DFT results

r2SCAN gives Tl2VSe2F (space group P21/m) an other spins edge below the valence band top of 0.28 eV and an other spins edge above the conduction band bottom of 0.50 eV. r2SCAN+rVV10 predicts that Au5Bi6 (space group C2/m, #12) has a permittivity at 633 nm (ε1) of -20 and a permittivity at 633 nm (ε2) of 25. r2SCAN+U gives Ca2Fe3O8 (space group P-1) an energy above hull of 40 meV/atom and a density of 3.97 g/cm³. r2SCAN gives Ta2NbMoB4 (space group Amm2) a states at the Fermi level of 0.28 per eV per atom. r2SCAN+rVV10 predicts that C16H20S2 (space group C2221, #20) has a field gradient Vzz (S) of -26.8 ×10²¹ V/m², a field gradient's asymmetry (S) of 0.71, a quadrupole coupling size (S) of 45.1 MHz and a highest NQR line (S) of 24.3 MHz. r2SCAN predicts that V6CoPt (space group Pm-3, #200) has a states at Fermi level with spin-orbit coupling of 0.87 per eV per atom and a cohesive energy with spin-orbit coupling of 5.01 eV/atom. r2SCAN+rVV10 predicts that ordered Rb2Te0.5Se0.5 (space group P4/mmm, #123) has a field gradient Vzz (Se) of -1.12 ×10²¹ V/m² and a field gradient's asymmetry (Se) of 0.00. r2SCAN gives RbH2PO4·H2O (space group P21/c, #14) a mean Bader basin volume (Rb) of 26.5 Å³, a mean Bader basin volume (H) of 1.7 Å³, a mean Bader basin volume (P) of 2.9 Å³ and a mean Bader basin volume (O) of 18.0 Å³. r2SCAN predicts that NbPt6Zn (space group P4/mmm, #123) has a states at Fermi level with spin-orbit coupling of 0.51 per eV per atom and a cohesive energy with spin-orbit coupling of 5.42 eV/atom. r2SCAN predicts that Ca3Mg4Ge4 (space group Immm, #71) has a states at the Fermi level per eV per atom of its element (Ca 3d) of 0.14, a states at the Fermi level per eV per atom of its element (Ge 4s) of 0.014 and a states at the Fermi level per eV per atom of its element (Ge 4p) of 0.14. HSE06 predicts that Cs2Rb3AgCl6 (space group C2/m, #12) has a calculated band gap of 4.69 eV. r2SCAN gives ZnPt2RhO6 (space group Cmmm) an energy of formation of -0.86 eV/atom. r2SCAN+rVV10 predicts that Bi2AuF12 (space group P-1, #2) has an elastic constant (C11) of 31.9 GPa, an elastic constant (C12) of 11.1 GPa, an elastic constant (C13) of 16.1 GPa, an elastic constant (C22) of 42.4 GPa, an elastic constant (C23) of 17.4 GPa and an elastic constant (C33) of 39.8 GPa. r2SCAN+rVV10 predicts that K2EuGeSe5 (space group P21/c, #14) has a site moments (Eu) of 6.82 μB. r2SCAN+rVV10 predicts that Cs3PaU2As6 (space group C2/m, #12) has a mean Bader basin volume (Cs) of 38.4 Å³, a mean Bader basin volume (Pa) of 22.1 Å³, a mean Bader basin volume (U) of 21.8 Å³ and a mean Bader basin volume (As) of 35.2 Å³. r2SCAN predicts that Sc4TiPd5 (space group P4/mmm, #123) has a nearest neighbours (Ti–Pd) of 2.74 Å and a nearest neighbours (Sc–Pd) of 2.84 Å.